Computed values

## α-cristobalite SiO₂(100) surface, 7.6 Å thick
r2SCAN results
remark: doubtful: it includes the strain energy of another functional's geometry
γ_surf: 0.62 J m-2
experiment: SiO2 (amorphous): mean surface energy 0.259 J/m² (296 K, heat of solution)